Simulation summary

- SiF$_2$CH$_3$(a) → SiFCH$_3$(a) + F(a) on the Mo(110) facet: harmonic transition-state theory on RPBE//rev-vdW-DF2 decadic logarithm of the forward rate coefficient in s⁻¹ at 200 °C 6.5, decadic logarithm of the forward rate coefficient in s⁻¹ at 300 °C 7.7, decadic logarithm of the forward rate coefficient in s⁻¹ at 400 °C 8.5, log10 of the reverse rate constant in s⁻¹ at 300 °C, per site at unit coverages 10.2
- the reaction Ta(NH)Cl* → TaNCl* + H* on N-terminated ε-TaN(10-11): harmonic transition-state theory on optB88-vdW//rev-vdW-DF2 (remark: the same calculation in rev-vdW-DF2 missed its lab check on barriers) decadic logarithm of the forward rate coefficient in s⁻¹ at 200 °C 5.1, decadic logarithm of the forward rate coefficient in s⁻¹ at 300 °C 6.5, decadic logarithm of the forward rate coefficient in s⁻¹ at 400 °C 7.4, log10 of the reverse rate constant in s⁻¹ at 300 °C, per site at unit coverages 0.0
- the reaction Ru(EtCp)(dmpd)* → Ru(cyclo[C(CHCH3)CHCHCHCH])(dmpd)* + H* on Ru(0001) precovered with 0.6 (EtCp) per nm², 1.59 nm² cell, dmpd: 2,4-dimethylpentadienyl: harmonic transition-state theory on optB88-vdW//rev-vdW-DF2 (remark: the same calculation in rev-vdW-DF2 missed its lab check on clean surfaces' barriers; may be too fast, as any rise to the separated fragments isn't counted) decadic logarithm of the forward rate coefficient in s⁻¹ at 200 °C 8.8, decadic logarithm of the forward rate coefficient in s⁻¹ at 300 °C 9.5, decadic logarithm of the forward rate coefficient in s⁻¹ at 400 °C 10.1
- loss of one H atom from adsorbed CH$_3$CH(CH$_3$)NH to the surface, forming CH$_3$CH(CH$_3$)N* and H*, on Al-terminated CuAl$_2$(001) (θ phase): harmonic transition-state theory on optB88-vdW//rev-vdW-DF2 (remark: the same calculation in rev-vdW-DF2 missed its lab check on barriers) decadic logarithm of the forward rate coefficient in s⁻¹ at 200 °C 2.5, decadic logarithm of the forward rate coefficient in s⁻¹ at 300 °C 4.4, decadic logarithm of the forward rate coefficient in s⁻¹ at 400 °C 5.7, log10 of the reverse rate constant in s⁻¹ at 300 °C, per site at unit coverages 0.3
- CH$_3$CC* → CH$_3$* + C2* on Al-terminated RuAl(100): harmonic transition-state theory on rev-vdW-DF2 (remark: this method missed its lab check on barriers) decadic logarithm of the forward rate coefficient in s⁻¹ at 200 °C 1.7, decadic logarithm of the forward rate coefficient in s⁻¹ at 300 °C 3.6, decadic logarithm of the forward rate coefficient in s⁻¹ at 400 °C 5.0, log10 of the reverse rate constant in s⁻¹ at 300 °C, per site at unit coverages 4.3
- CHCHC(a) → CCHC(a) + H(a) on the Rh(111) surface with a preadsorbed carbon density of 4.0 atoms/nm², 1.01 nm² cell: harmonic transition-state theory on optB88-vdW//rev-vdW-DF2 (remark: the same calculation in rev-vdW-DF2 missed its lab check on clean surfaces' barriers; the layer rearranges into a higher form than its reference, and a lower one may exist) decadic logarithm of the forward rate coefficient in s⁻¹ at 200 °C 5.3, decadic logarithm of the forward rate coefficient in s⁻¹ at 300 °C 6.7, decadic logarithm of the forward rate coefficient in s⁻¹ at 400 °C 7.6, log10 of the reverse rate constant in s⁻¹ at 300 °C, per site at unit coverages 9.2
- CCH$_2$CH$_2$C* + O* → CCH$_2$CHC* + OH* on Ir(111): harmonic transition-state theory on rev-vdW-DF2 (remark: this method missed its lab check on barriers) log10 of the site-normalized forward rate constant in s⁻¹ at unit coverages, 200 °C -3.4, log10 of the site-normalized forward rate constant in s⁻¹ at unit coverages, 300 °C -0.5, log10 of the site-normalized forward rate constant in s⁻¹ at unit coverages, 400 °C 1.5, log10 of the reverse rate constant in s⁻¹ at 300 °C, per site at unit coverages 4.0
- bond-breaking step that turns adsorbed Al(CH$_3$)Cl into adsorbed Al(CH$_3$) plus chlorine adatom on Al/Co-terminated CoAl(110): harmonic transition-state theory on rev-vdW-DF2 (remark: this method missed its lab check on barriers) decadic logarithm of the forward rate coefficient in s⁻¹ at 200 °C 11.2, decadic logarithm of the forward rate coefficient in s⁻¹ at 300 °C 11.4, decadic logarithm of the forward rate coefficient in s⁻¹ at 400 °C 11.5, log10 of the reverse rate constant in s⁻¹ at 300 °C, per site at unit coverages 9.0
- surface decomposition of MoO$_2$Cl* to MoOCl* + O* on the Si termination of tetragonal-phase MoSi$_2$(112): harmonic transition-state theory on rev-vdW-DF2 (remark: this method missed its lab check on barriers; the surface itself rearranges; the saddle has no imaginary mode on a rigid slab) decadic logarithm of the forward rate coefficient in s⁻¹ at 200 °C 3.4, decadic logarithm of the forward rate coefficient in s⁻¹ at 300 °C 5.0, decadic logarithm of the forward rate coefficient in s⁻¹ at 400 °C 6.1
- reaction dmap* → CH3N(CH3)CH2C(CH3)O* + H* on Ni-terminated δ-Ni2Si(100) (axes b < a < c), dmap: 1-dimethylamino-2-propoxide: harmonic transition-state theory on rev-vdW-DF2 (remark: this method missed its lab check on barriers) decadic logarithm of the forward rate coefficient in s⁻¹ at 200 °C 2.9, decadic logarithm of the forward rate coefficient in s⁻¹ at 300 °C 4.7, decadic logarithm of the forward rate coefficient in s⁻¹ at 400 °C 6.0, log10 of the reverse rate constant in s⁻¹ at 300 °C, per site at unit coverages 7.4
- the reaction Si2H6* + Cl* → SiH3SiH2* + HCl* on Cu(111): harmonic transition-state theory on optB88-vdW//rev-vdW-DF2 (remark: the same calculation in rev-vdW-DF2 missed its lab check on barriers; an adsorbate has partly split) log10 of the site-normalized forward rate constant in s⁻¹ at unit coverages, 200 °C 1.7, log10 of the site-normalized forward rate constant in s⁻¹ at unit coverages, 300 °C 3.7, log10 of the site-normalized forward rate constant in s⁻¹ at unit coverages, 400 °C 5.1
- surface step CH$_2$CCCCH$_2$(ads) → CH$_2$CC(ads) + CH$_2$C(ads) on CsCl-structured RuSi(110) with mixed Ru/Si termination: harmonic transition-state theory on r2SCAN+rVV10//rev-vdW-DF2 (remark: the same calculation in rev-vdW-DF2 missed its lab check on barriers) decadic logarithm of the forward rate coefficient in s⁻¹ at 200 °C 4.2, decadic logarithm of the forward rate coefficient in s⁻¹ at 300 °C 5.9, decadic logarithm of the forward rate coefficient in s⁻¹ at 400 °C 7.0, log10 of the reverse rate constant in s⁻¹ at 300 °C, per site at unit coverages 3.5, log₁₀ of the surface reaction probability per collision from the gas phase at 300 °C 0.0
- I atom transfer from adsorbed SiCl$_3$I to the Si-terminated C54-TiSi$_2$(111) surface, leaving SiCl$_3$*: harmonic transition-state theory on optB88-vdW//rev-vdW-DF2 (remark: the same calculation in rev-vdW-DF2 missed its lab check on barriers) decadic logarithm of the forward rate coefficient in s⁻¹ at 200 °C 9.8, decadic logarithm of the forward rate coefficient in s⁻¹ at 300 °C 10.3, decadic logarithm of the forward rate coefficient in s⁻¹ at 400 °C 10.6, log10 of the reverse rate constant in s⁻¹ at 300 °C, per site at unit coverages 0.8, log₁₀ of the surface reaction probability per collision from the gas phase at 300 °C -1.8
- elementary step H$_2$_ads → 2 H_ads at the Al-terminated Al$_3$Ti(110) surface: harmonic transition-state theory on RPBE//rev-vdW-DF2 (remark: DFT didn't follow the whole path) decadic logarithm of the forward rate coefficient in s⁻¹ at 200 °C 4.3, decadic logarithm of the forward rate coefficient in s⁻¹ at 300 °C 5.3, decadic logarithm of the forward rate coefficient in s⁻¹ at 400 °C 6.0, log10 of the reverse rate constant in s⁻¹ at 300 °C, per site at unit coverages 9.1, log₁₀ of the surface reaction probability per collision from the gas phase at 300 °C -6.5
- O loss from adsorbed HCHO to give CH$_2$* and O* on β-Mo$_2$N(001) with Mo/N termination: harmonic transition-state theory on r2SCAN+rVV10//rev-vdW-DF2 (remark: the same calculation in rev-vdW-DF2 missed its lab check on barriers) decadic logarithm of the forward rate coefficient in s⁻¹ at 200 °C 1.7, decadic logarithm of the forward rate coefficient in s⁻¹ at 300 °C 3.8, decadic logarithm of the forward rate coefficient in s⁻¹ at 400 °C 5.2, log10 of the reverse rate constant in s⁻¹ at 300 °C, per site at unit coverages -1.8, log₁₀ of the surface reaction probability per collision from the gas phase at 300 °C 0.0
- breakdown of Ti(NH$_2$)(HI)I$_2$ already adsorbed on N/Ti-terminated TiN(100) into Ti(NH$_2$)I$_2$* and HI*: harmonic transition-state theory on RPBE//rev-vdW-DF2 (remark: a bond is so stretched that an adsorbate may be little more than its pieces; the path may not begin at the reactant's pose) decadic logarithm of the forward rate coefficient in s⁻¹ at 200 °C 10.5, decadic logarithm of the forward rate coefficient in s⁻¹ at 300 °C 10.8, decadic logarithm of the forward rate coefficient in s⁻¹ at 400 °C 11.0